zircon-type HfO4Si, B substituting for Si next to B substituting for Si, charge -1, spin 1/2, about C1 symmetry, nucleus: O with 1 B at 1.44 Å and 2 Hf at 2.13 to 2.21 Å, 2.48 Å from the atom with the most spin by HSE06 hybrid DFT (remark: this charge is never the stable one) -> isotropic ¹⁷O hyperfine coupling a -4.61 MHz, axial ¹⁷O hyperfine coupling b (A∥ = a + 2b) -8.75 MHz, quadrupole coupling eQVzz/h of ¹⁷O -3.75 MHz, field-gradient asymmetry η 0.51, net spin on the atom (in its Voronoi cell) 0.049 electrons, net s spin on the atom (in its PAW sphere) 0.001 electrons
monoclinic ZrO2 (space group P21/c), Ta on Zr's site next to Y on Zr's site, charge +1, spin 1/2, about C1 symmetry, nucleus: O with 1 Ta at 1.91 Å, 1 Zr at 2.22 Å and 1 Y at 2.23 Å, 2.86 Å from the atom with the most spin by DD-PBE0 on HSE06 geometries -> isotropic ¹⁷O hyperfine coupling a -5.00 MHz, axial ¹⁷O hyperfine coupling b (A∥ = a + 2b) -5.08 MHz, quadrupole coupling eQVzz/h of ¹⁷O 0.87 MHz, net spin on the atom (in its Voronoi cell) 0.028 electrons
α-quartz GeO2 (space group P3_121, no. 152), Si substituting for Ge next to Al substituting for Ge, charge +1, spin 1, about C1 symmetry, nucleus: O with 1 Si at 1.70 Å and 1 Al at 1.82 Å, 2.87 Å from the atom with the most spin by HSE06 hybrid DFT -> isotropic ¹⁷O hyperfine coupling a -23.5 MHz, axial ¹⁷O hyperfine coupling b (A∥ = a + 2b) -58.5 MHz, quadrupole coupling eQVzz/h of ¹⁷O -12.4 MHz, field-gradient asymmetry η 0.64, net spin on the atom (in its Voronoi cell) 0.766 electrons, net s spin on the atom (in its PAW sphere) 0.011 electrons
rutile (O2Ti), Ni substituting for Ti, charge +1, spin 1/2, about C1 symmetry, nucleus: O with 1 Ni at 1.85 Å and 2 Ti at 2.19 to 2.24 Å, with the most spin by r2SCAN on HSE06 geometries (remark: this charge is never the stable one; the ground state is unsure; in a test radical the isotropic part was over 25% off the all-electron value) -> isotropic ¹⁷O hyperfine coupling a -93.6 MHz, axial ¹⁷O hyperfine coupling b (A∥ = a + 2b) -114 MHz
θ-Al2O3 (space group C2/m, no. 12), Hf substituting for Al, charge 0, spin 1/2, on the Al site with 6 O at a mean 1.93 Å, about Cs symmetry, nucleus: O with 2 Al at 1.76 to 1.81 Å and 1 Hf at 2.04 Å, 2.04 Å from the atom with the most spin, mean of 2 alike by DD-PBE0 on HSE06 geometries -> isotropic ¹⁷O hyperfine coupling a -27.2 MHz, axial ¹⁷O hyperfine coupling b (A∥ = a + 2b) -8.31 MHz, quadrupole coupling eQVzz/h of ¹⁷O -1.40 MHz, net spin on the atom (in its Voronoi cell) 0.078 electrons
hexagonal La2O3, O vacancy next to Hf substituting for La, charge -2, spin 3/2, on the O site with 4 La at a mean 2.39 Å, about C3v symmetry, nucleus: O with 4 La at 2.35 to 2.48 Å, 5.89 Å from the atom with the most spin by HSE06 hybrid DFT (remark: the ground state is unsure) -> isotropic ¹⁷O hyperfine coupling a -2.24 MHz, axial ¹⁷O hyperfine coupling b (A∥ = a + 2b) -0.23 MHz, quadrupole coupling eQVzz/h of ¹⁷O -0.68 MHz, field-gradient asymmetry η 0.00, net spin on the atom (in its Voronoi cell) 0.007 electrons, net s spin on the atom (in its PAW sphere) 0.001 electrons
ordered Hf0.5Zr0.5O2 (space group Pc, no. 7), O vacancy next to Ta substituting for Hf, polar orthorhombic phase, Hf and Zr in alternate (001) planes, charge -2, spin 1/2, on the O site with 1 Hf and 2 Zr at a mean 2.11 Å, about C1 symmetry, nucleus: O with 2 Hf at 2.13 to 2.24 Å and 2 Zr at 2.16 to 2.24 Å, 5.15 Å from the atom with the most spin by r2SCAN on HSE06 geometries (remark: in a test radical the isotropic part was over 25% off the all-electron value) -> isotropic ¹⁷O hyperfine coupling a -8.84 MHz, axial ¹⁷O hyperfine coupling b (A∥ = a + 2b) -1.46 MHz
m-HfO2, Re substituting for Hf, charge +2, spin 1/2, about C1 symmetry, nucleus: O with 1 Re at 1.98 Å and 2 Hf at 2.11 to 2.12 Å, 1.98 Å from the atom with the most spin by r2SCAN on HSE06 geometries (remark: in a test radical the isotropic part was over 25% off the all-electron value) -> isotropic ¹⁷O hyperfine coupling a -2.95 MHz, axial ¹⁷O hyperfine coupling b (A∥ = a + 2b) -4.60 MHz
alpha-quartz O2Si, Zr substituting for Si next to Zr substituting for Si, charge -1, spin 1/2, about C1 symmetry, nucleus: O with 1 Si at 1.59 Å and 1 Zr at 1.97 Å, 4.64 Å from the atom with the most spin by HSE06 hybrid DFT (remark: a lower, rearranged state exists) -> isotropic ¹⁷O hyperfine coupling a -14.8 MHz, axial ¹⁷O hyperfine coupling b (A∥ = a + 2b) -3.16 MHz, quadrupole coupling eQVzz/h of ¹⁷O -2.79 MHz, field-gradient asymmetry η 0.10, net spin on the atom (in its Voronoi cell) 0.020 electrons, net s spin on the atom (in its PAW sphere) 0.002 electrons
β-Ga2O3 (space group C2/m, no. 12), Ti substituting for Ga next to Ca substituting for Ga, charge +1, spin 1/2, on the Ga site with 6 O at a mean 2.00 Å and the Ga site with 6 O at a mean 2.00 Å, about C1 symmetry, nucleus: O with 3 Ga at 1.84 to 1.97 Å, 2.79 Å from the atom with the most spin by PBEsol on HSE06 geometries -> isotropic ¹⁷O hyperfine coupling a -11.0 MHz, axial ¹⁷O hyperfine coupling b (A∥ = a + 2b) -18.1 MHz, quadrupole coupling eQVzz/h of ¹⁷O 3.18 MHz, net spin on the atom (in its Voronoi cell) 0.116 electrons
InGaZnO4 (space group P2/m), vacancy of O next to a vacancy of O, Ga and Zn ordered in rows, charge +1, spin 1/2, on the O site with 3 In and 1 Zn at a mean 2.12 Å and the O site with 3 In and 1 Zn at a mean 2.12 Å, about C2h symmetry, nucleus: O with 2 Ga at 1.90 to 1.91 Å and 1 Zn at 1.95 Å, 3.21 Å from the atom with the most spin, mean of 2 alike by PBEsol on HSE06 geometries (remark: this charge is never the stable one) -> isotropic ¹⁷O hyperfine coupling a -27.8 MHz, axial ¹⁷O hyperfine coupling b (A∥ = a + 2b) -1.95 MHz, quadrupole coupling eQVzz/h of ¹⁷O 5.40 MHz, net spin on the atom (in its Voronoi cell) 0.021 electrons
cubic Y2O3 (space group Ia-3), Hf on Y's site next to a vacancy of O, charge 0, spin 1/2, on the Y site with 6 O at a mean 2.28 Å, about C1 symmetry, nucleus: O with 4 Y at 2.23 to 2.31 Å, 2.31 Å from the atom with the most spin by r2SCAN on HSE06 geometries (remark: in a test radical the isotropic part was over 25% off the all-electron value) -> isotropic ¹⁷O hyperfine coupling a -14.2 MHz, axial ¹⁷O hyperfine coupling b (A∥ = a + 2b) -3.42 MHz
wurtzite OZn, O vacancy next to S substituting for O, charge +1, spin 1/2, about Cs symmetry, nucleus: O with 4 Zn at 1.93 to 2.00 Å, 1.93 Å from the atom with the most spin, mean of 2 alike by r2SCAN on HSE06 geometries (remark: this charge is never the stable one; in a test radical the isotropic part was over 25% off the all-electron value) -> isotropic ¹⁷O hyperfine coupling a -12.7 MHz, axial ¹⁷O hyperfine coupling b (A∥ = a + 2b) -4.58 MHz
ZrSiO4 (space group I41/amd), Al on Si's site, charge 0, spin 1/2, about Cs symmetry, nucleus: O with 1 Al at 1.82 Å and 2 Zr at 2.22 to 2.36 Å, with the most spin by PBEsol on HSE06 geometries (remark: a lower, rearranged state exists) -> isotropic ¹⁷O hyperfine coupling a -17.7 MHz, axial ¹⁷O hyperfine coupling b (A∥ = a + 2b) -70.5 MHz, quadrupole coupling eQVzz/h of ¹⁷O -6.91 MHz, net spin on the atom (in its Voronoi cell) 0.487 electrons
tetragonal SrTiO3 (space group I4/mcm), Cd on Ti's site, charge -1, spin 1/2, about C1 symmetry, nucleus: O with 2 Ti at 1.89 to 2.06 Å and 2 Sr at 2.72 to 2.74 Å, 2.69 Å from the atom with the most spin by PBEsol on HSE06 geometries (remark: this charge is never the stable one; some of the distortion may be the host's own) -> isotropic ¹⁷O hyperfine coupling a -6.68 MHz, axial ¹⁷O hyperfine coupling b (A∥ = a + 2b) -10.7 MHz, net spin on the atom (in its Voronoi cell) 0.070 electrons